Calculated properties

In4AsP3 (P-43m), H on P's site, an ordered alloy
functional: HSE
distance from the H atom to its nearest neighbour, In (charge +2): 2.03 Å
displacement of the H atom from the lattice site (charge +2): 1.01 Å

gamma-InSe (R3m), interstitial H
functional: r2SCAN+rVV10
distance from the H atom to its nearest neighbour, In (charge +1): 1.88 Å